A free-standing 0.78 nm thick (001) film of MoSi2 (I4/mmm) (6 atomic layers, both faces Si-terminated and cut 1.29 Å above the next Mo layer, 300 K, current along [110]) was studied in r2SCAN (remark: not checked against measurements; very sensitive to the Fermi level), where its ballistic conductance per unit width G/W equals 3.27 G₀/nm, its conductance per unit cross-section in the ballistic limit equals 0.324 ×10¹⁵ S/m², its specific ballistic conductance (G/A) divided by its bulk value equals 2.88 and its relative conductivity σ/σ_bulk (constant-τ approximation, same τ for both) equals 2.28. Within scalar-relativistic r2SCAN, a two-atom system of uncharged As and Pb in free space (lowest state found, V(r)/(Z_1Z_2e²/4πε_0r)) (remark: not checked against measurements) is found to have a Coulomb screening function at an internuclear distance of 0.35 Å of 0.0837, a Coulomb screening function at an internuclear distance of 0.4 Å of 0.0661, a Coulomb screening function at an internuclear distance of 0.45 Å of 0.0525, a Coulomb screening function at an internuclear distance of 0.5 Å of 0.0416, a Coulomb screening function at an internuclear distance of 0.6 Å of 0.0267 and a Coulomb screening function at an internuclear distance of 0.7 Å of 0.0179. Within scalar-relativistic MP2, a two-atom system of uncharged Ge and Ag in free space (head-on impact, CM-frame energies, lowest electronic state obtained) (remark: not checked against measurements) is found to have a r_min at 1 eV of 1.846 Å, a r_min at 3 eV of 1.747 Å, a r_min at 10 eV of 1.569 Å, a r_min at 30 eV of 1.358 Å, a r_min at 100 eV of 1.108 Å and a r_min at 300 eV of 0.877 Å. Within ωB97M-V//ωB97X-D3(BJ), the gas-phase ligand exchange via proton transfer TiCl4 + HN(CH3)2 → Ti(N(CH3)2)Cl3 + HCl (remark: this method missed its lab check on activation energies) is found to have an enthalpy barrier at 298 K with respect to the free reactants on the singlet potential energy surface of 46.2 kJ mol⁻¹. Within r2SCAN, polar orthorhombic (Pca21) HfO2 with C on 6.25% of the cation sites (0 GPa, Hf30C2O64 quasirandom supercell, single configuration, single domain, 1-axis on the long axis, 3-axis on the polarization vector as defined from cubic fluorite) (remark: not checked against measurements) is found to have a piezoelectric strain coefficient d33 of -0.1 pm/V, a piezoelectric strain coefficient d31 of -3.9 pm/V, a piezoelectric strain coefficient d32 of -1.8 pm/V, a piezoelectric strain coefficient d15 of -3.6 pm/V, a piezoelectric strain coefficient d24 of 5.8 pm/V and a thin-film piezoelectric coefficient d33,f along c, substrate-clamped of -1.71 pm/V. Within HSE06 on r2SCAN geometries, an In atom (with a share of the trapped electrons; neighbours O at 2.04, 2.15, 2.19 and 2.53 Å; nearest metal Ga at 2.67 Å; 2.87 Å from the defect) at an O vacancy holding one H (charge -1; as H on metal; the missing O was bonded to 3 In and 1 Ga; nearest metals Ga at 1.7 Å, In at 2.4 Å, In at 2.6 Å, In at 2.9 Å and In at 3.4 Å) in amorphous oxide with a metal composition of In:Ga:Zn = 3:1:1 (remark: such values missed their lab check, which had only other elements; a learned potential made the glass; it may ionize in a larger cell; metals trap two of the electrons, and in HSE06 such forms are almost never as stable as charge +1; includes a lasting rearrangement of the glass) is found to have a QCC C_Q for In-115 of 280 MHz and an asymmetry parameter η of the electric field gradient tensor of 0.85. Within r2SCAN, a free-standing 0.48 nm diameter [100] nanowire of RuAl (Pm-3m) (4 atoms per repeat, as Al2Ru2) is found to have an average relaxation-induced bond strain with respect to the ideal as-cut geometry of -4.2 % and a maximum wire width measured from nucleus to nucleus of 2.8 Å. Within harmonic transition-state theory on optB88-vdW//rev-vdW-DF2, CC(O)C(O)O* dissociation into CCO* and CO2* on Cu(111) (remark: the same calculation in rev-vdW-DF2 missed its lab check on barriers) is found to have a log10 k_fwd (s⁻¹) at 200 °C of 12.7, a log10 k_fwd (s⁻¹) at 300 °C of 12.8, a log10 k_fwd (s⁻¹) at 400 °C of 12.9 and a lg(k_rev/s⁻¹) at 300 °C, site-normalised, unit coverages of -4.1. Within PBE0-D3(BJ)//ωB97X-D3(BJ), the gas-phase dissociation InMe2(dmp) → InMe2 + dmp (dmp: 3-dimethylaminopropyl) (remark: not checked against measurements) is found to have a bond strength (BDE, 0 K) of 3.08 eV. the ilmenite phase of LaYO3 (stress σ = 0) was studied in LDA (remark: not checked against measurements; the ilmenite-type cell's phonons weren't tested), where its energy difference ΔE relative to the perovskite structure equals 213.8 meV per formula unit. One triplet O2 molecule in amorphous carbon hydrogenated to 36 at.% H (model composition C96H54) (site: one cell's bottleneck, ring: 23 C, center to nearest atom of undisturbed glass: 1.54 Å, shortest contact: O–H 2.02 Å) was studied in r2SCAN on r2SCAN+rVV10 geometries (remark: not checked against measurements; the glass is a bond-switching model; the search can miss sites where the gas takes an electron or reacts; the top is approximate, as no saddle converged), where its bottleneck energy of the easiest permeation path through the glass, relative to the permeant in vacuum equals 1.55 eV and its diffusion barrier (highest point on the lowest-barrier path through the glass, relative to the lowest-energy site) equals 1.29 eV. Within r2SCAN+rVV10//rev-vdW-DF2, the reaction H2O2* → OOH* + H* on W(110) (remark: the same calculation in rev-vdW-DF2 missed its lab check; probably too high; only an estimate, as no saddle converged; a reactant or product has no intact minimum) is found to have a transition-state level on the energy profile, with the gas-phase reactant as zero of -1.65 eV. Within r2SCAN, C on the O site (CO) in alpha-alumina (charge -1, C2 symmetry, local vibrational mode: the 2nd highest of 2) (remark: may lie within the host's longitudinal optical band) is found to have a proportion of the vibrational mode's kinetic energy localised on the carbon of the defect of 0.59, a fraction of the mode's kinetic energy on an Al atom 1.88 Å from the defect's C (larger fraction of 2 such atoms) of 0.05, a fraction of the mode's kinetic energy on an Al atom 1.88 Å from the defect's C (smaller fraction of 2 such atoms) of 0.05 and an angle of the mode eigenvector to the crystallographic c axis at the defect's carbon atom of 90 °. Within transition-state theory on ωB97M-V//r2SCAN+rVV10, tetrakis(dimethylamido)hafnium adsorbed on a full inhibitor layer of hexamethyldisilazane (bound by SiMe3(NHSiMe3) + H* → SiC3H9* + SiC3H11N; 2.5 per nm²), less one molecule per cell, on non-crystalline HfO2 with 6.7 surface OH groups per square nanometer (surface cell area 1.19 nm², p = 10 Pa) (remark: not checked against measurements; one patch of a glass that a learned potential made; with estimated vibrations) is found to have a log10 of the equilibrium fractional coverage of the molecular (non-dissociated) precursor state at 250 °C, ignoring its reactions of -5.1. Ir(CH2CHCH2)(CO)* dissociation into Ir(CH2CHCH2)* and CO* on Ir(211) was studied in optB88-vdW//rev-vdW-DF2 (remark: the same calculation in rev-vdW-DF2 missed its lab check), where its energy barrier for the surface reaction from the adsorbed initial state equals 0.61 eV. Within binary-encounter-Bethe (BEB) theory on Hartree-Fock orbitals with an ωB97M-V threshold, gaseous CH2ClCH2Cl (name: 1,2-dichloroethane) (remark: not checked against measurements) is found to have a Maxwellian EII rate coefficient at kT_e = 2 eV of 1.6e-16 m³/s, a Maxwellian EII rate coefficient at kT_e = 3 eV of 1.6e-15 m³/s, a Maxwellian EII rate coefficient at kT_e = 5 eV of 1.3e-14 m³/s and a Maxwellian EII rate coefficient at kT_e = 10 eV of 7.2e-14 m³/s. Within PBEsol, the band of the Si-Br stretch of Br bonded to Si (mixed with the motion of the slab's own bonds; 8 modes per cell) on Si(100)-(2×1) with the dangling bond of each dimer atom saturated by Br (A_cell = 1.2 nm²) (remark: less sure, as it couples to atoms that were held) is found to have a harmonic vibrational frequency (intensity-weighted average) of 464 cm-1. Mg-doped wurtzite ZnO with Mg on 33.3% of cation sites ((0001) epitaxial film, biaxial strain of +3%, alloy modelled by one Zn32Mg16O48 SQS, spatially uniform P reversal passing through hexagonal BN-like layers) was studied in r2SCAN (remark: not checked against measurements), where its ferroelectric switching energy barrier equals 62.7 meV per formula unit and its energy of the switched state relative to the initial state, with the dopant sites unchanged equals -0.1 meV per formula unit. D023 Pd3In (relaxed using the r2SCAN functional) was studied in LAK + Boltzmann transport with a constant relaxation time (remark: the same calculation in r2SCAN missed its lab check on Hall coefficients for a constant mean free path), where its weak-field ordinary Hall coefficient at 295 K with the magnetic field along the a axis equals 7.41 ×10⁻¹⁰ m³/C, its ordinary weak-field Hall coefficient at 295 K with the field along the c axis (negative for electron-like carriers) equals 2.36 ×10⁻¹⁰ m³/C and its ordinary Hall coefficient R_0 in the weak-field limit at 295 K, averaged over directions (negative for electron-like carriers) equals 5.73 ×10⁻¹⁰ m³/C. the reaction Al(C2H5)3Cl* + TiCpCl2* → Ti(C2H5)CpCl2* + Al(C2H5)2Cl* on Al-terminated γ-TiAl(110) was studied in rev-vdW-DF2 (remark: this method missed its lab check; a lower path, on which other bonds change too, may exist; only an estimate, as no saddle converged; further bonds break past the saddle), where its E_a relative to separately adsorbed reactants equals 1.42 eV. Within r2SCAN, an extra Ag atom in hydrogenated amorphous silicon, with 10% H (charge +1, Fermi level at mid-gap, mean over cells' lowest sites) (remark: not checked against measurements; a learned potential made the glass; the glass settled further in some cells) is found to have an E_sol vs. bulk Ag of 0.41 eV and a solution energy relative to a free Ag atom of -2.46 eV. Within HSE06 on r2SCAN geometries, GaAs (F-43m) with Mg on 3.12% of the Ga sites (6.9×10²⁰ cm⁻³) (periodic array of neutral dopants, at the undoped r2SCAN lattice, no spin-orbit coupling) (remark: not checked against measurements) is found to have a number of free holes per dopant atom of 1 and a calculated host E_g without dopants of 1.304 eV. One Ar atom in hydrogenated a-SiCN containing 39 atom % H (Si36N22C28H54 supercell) (guest in the most stable position of one cell, its centre 2.36 Å from the nearest atom of the empty glass, nearest guest–host pair Ar–H at 2.39 Å) was studied in r2SCAN on r2SCAN+rVV10 geometries (remark: not checked against measurements; the glass is a bond-switching model), where its E_sol (vs. free gas, < 0 if bound) equals 0.10 eV. Within r2SCAN+rVV10, Hf-substituted AlN in the zinc blende structure, 18.8% of cation sites, charge-balanced by empty cation sites (6.25% of cation sites) (zero stress, one Al36Hf9N48 special quasirandom structure (SQS)) is found to have an ECN of Al of 4.0, a mean bond length at Al sites of 1.896 Å, an ECN of Hf of 4.0, a mean bond length at Hf sites of 2.060 Å, an ECN of N of 3.6 and a mean bond length at N sites of 1.916 Å. The etch reaction TiO2(s) + 4 CH3OH(g) → Ti(OCH3)4(g) + 2 H2O(g) of bulk TiO2 (I41/amd) was studied in r2SCAN+rVV10, where its energy of the overall reaction per atom removed equals 0.91 eV. A C atom (bonded to 3 H and C) of intact adsorbed EtOH on Si-terminated bare CoSi2(111) surface (outermost trilayer Si-Co-Si) (0.91 nm⁻² coverage) was studied in PBEsol ΔSCF on r2SCAN+rVV10 geometries (remark: its lab check passed, but had no case like this; the hole is probably overscreened in this small cell), where its C 1s XPS peak position on a Fermi-referenced binding-energy scale calibrated with one measured line equals 285.53 eV. Within PBEsol, the band of the antisymmetric C-H stretch of CH3 bonded to N (the higher in wavenumber of 2 such; 3 modes per cell) at the reacting site before the step O-H* + O-Hf(NEtMe)3* → (O)2Hf(NEtMe)2* + HNEtMe (earlier: Hf(NEtMe)4 binds at O-H and loses NEtMe as HNEtMe) on amorphous SiO2 with 4.1 OH per nm² (1.5 nm² cell) (remark: such values missed their lab check in r2SCAN+rVV10; one small patch, and a learned potential made the glass) is found to have a harmonic vibrational frequency (intensity-weighted average) of 3006 cm-1. Within ωB97X-D3(BJ), the transition state of the gas-phase protolysis Si(CH3)3(N(CH3)2) + HCl → SiCl(CH3)2(N(CH3)2) + CH4 (singlet path) is found to have a Si-C distance (breaking bond) of 2.20 Å, a breaking-bond Si-C MBO of 0.55, a H-Cl distance (breaking bond) of 1.80 Å, a breaking-bond H-Cl MBO of 0.35, a length of the forming Si–Cl bond of 2.95 Å and a forming-bond Si-Cl Mayer BO of 0.24. An O atom (bonded to 2 In, 1 Ga and 1 Zn; 3.04 Å from the defect) at an O vacancy holding two H (charge 0; as two H on metals; the missing O was bonded to 2 Ga and 1 Zn; nearest metals Ga at 1.7 Å, Ga at 1.9 Å, Zn at 2.0 Å, Zn at 3.8 Å and In at 3.9 Å) in amorphous InGaZnO4 was studied in LAK on r2SCAN geometries (remark: such values missed their lab check; a learned potential made the glass), where its ¹⁷O C_Q equals 2.58 MHz. the ionizing collision of an electron with a free LaI2 molecule producing LaI + I⁺ + 2e was studied in PBE0-D3(BJ)//ωB97X-D3(BJ) (remark: not checked against measurements; includes a large, rough spin-orbit shift; a ground state's spin is unsure), where its thermochemical threshold E_th(0 K) equals 14.18 eV. Within PBEsol, Ga–Sc co-doped polar o-phase Hf0.5Zr0.5O2 (Pca2_1) with Ga on 3.12% and Sc on 3.12% of cation sites, compensated by vacancies on 1.56% of O sites (0 GPa, one Hf15Zr15GaScO63 quasirandom supercell, spatially uniform +P to −P switching, cross-plane oxygen motion through Pbcm) (remark: the same calculation in r2SCAN+rVV10 missed its lab check; real films switch at far lower fields) is found to have an intrinsic coercive field from the maximum slope of the switching path, forward of 15.6 MV/cm and an E_c (intrinsic, max. path slope, backward) of 15.7 MV/cm. the gas-phase ion-pair formation e⁻ + AlMe(OSiMe3) → AlMe⁺ + OSiMe3⁻ + e⁻ was studied in B2GP-PLYP-D3(BJ)//ωB97X-D3(BJ) (remark: not checked against measurements), where its thermochemical threshold E_th(0 K) equals 9.06 eV.